First-principles data

crystal  space group  system  functional  smallest ħω of the three localized O modes in a rigid host lattice [meV]  O LVM energy (middle of 3 modes, fixed host) [meV]  highest vibrational mode energy ħω of O (host atoms fixed) [meV]
Os  P63/mmc  O trapped at a vacancy, O next to 3 Os  r²SCAN  65  65  68